migration of C atoms through the bulk copper lattice; r²SCAN+rVV10 (remark: the same calculation in r2SCAN missed its lab check); E_m of interstitial C: 1.18 eV